First-principles data

[DFT-PBEsol] ordered Ga0.6Al0.4P0.6Sb0.4(11-20) surface (R3m, no. 160), 8.1 Å film: theoretical minimum direct band gap = 1.156 eV
[DFT-PBEsol] Ra2TeH2, (101) film, about 8 Å thick (on the ordered crystal's own axes): theoretical minimum direct band gap = 1.882 eV
[HSE06+D3] BiNO4 (Aem2, no. 39): theoretical minimum direct band gap = 4.418 eV
[HISS] Sr2AlGeP(010) surface (P2_1/m, no. 11), 16.9 Å film: theoretical minimum direct band gap = 0.931 eV